CdZn4S5 (P3m1), interstitial S, in the growth that favours it most | r2SCAN with HSE06 band edges (remark: further charges may be stable) | formation energy with Fermi level at valence band top (charge +2): 1.76 eV | formation energy with Fermi level at valence band top (charge 0): 1.76 eV | formation energy with Fermi level at valence band top (charge -1): 4.33 eV | formation energy with Fermi level at valence band top (charge -2): 6.42 eV
m-O₂Zr, Y_Zr–Fᵢ complex | hybrid DFT (HSE06) (remark: Y_Zr–F_i(0) can rearrange into a lower defect; the host may rearrange around Y_Zr–F_i(0); Y_Zr–F_i can rearrange into a lower defect; shallow levels aren't counted) | highest stable charge: 0 e
FeO₄Sr₂ (I4/mmm, #139), Fe_Sr + Sr_Fe antisite pair, charge: 0 | r2SCAN+U | energy to exchange two nearby atoms: 5.80 eV
Cd4Te2SeS (I-42m), (001) surface, ending in half a plane of Cd over 2 Te, from the bulk band edges | r2SCAN+rVV10 | ionization potential: 5.35 eV